Within r2SCAN with HSE06 band edges, NiSb/c-BN(110) (remark: this method failed its lab check) is found to have an electron barrier height of 2.72 eV and a hole barrier height of 3.06 eV.

Within r2SCAN with HSE06 band edges, CaGe$_{2}$/InP(110) (remark: this method failed a lab check: a barrier's change between two contacts on one III–V crystal; this method failed a lab check: a barrier's change between two nitrides or other such compounds on Si or Ge) is found to have an electron barrier height of 0.03 eV and a hole barrier height of 1.31 eV.

Within r2SCAN+rVV10 with HSE06 band edges, Cmcm ScGe(001) on P-6m2 InSe(0001) (remark: this method failed a lab check: a barrier's change between two metals on one substrate) is found to have an electron barrier height of -0.23 eV and a hole barrier height of 1.33 eV.

Er$_{2}$Pt/GaSb(110) was studied in r2SCAN with HSE06 band edges (remark: this method failed its lab check; 4f levels left out), where its electron barrier height equals 0.13 eV and its hole barrier height equals 0.41 eV.

trigonal HfS$_{2}$(0001) covered by monoclinic Hf$_{2}$Te(001) was studied in r2SCAN+rVV10 with HSE06 band edges (remark: this method failed a lab check: a barrier's change between two metals on one substrate), where its electron barrier height equals 0.23 eV and its hole barrier height equals 1.62 eV.

Within r2SCAN+rVV10 with HSE06 band edges, Au(111) on LaScO3(001) (orthorhombic perovskite structure) is found to have an electron barrier height of 3.32 eV.

monolayer ZrS2 on NiTe2 was studied in r2SCAN+rVV10 with HSE06 band edges (remark: this method failed a lab check: a barrier's change between two contacts, against spectra), where its electron barrier height equals 0.296 eV and its hole barrier height equals 1.69 eV.

Within r2SCAN+rVV10 with HSE06 band edges, Pm-3n Nb3Ge(110) on Ia-3 Gd2O3(110) (remark: this method failed a lab check: a barrier's change between two metals on one substrate; 4f levels left out) is found to have an electron barrier height of 1.28 eV and a hole barrier height of 4.11 eV.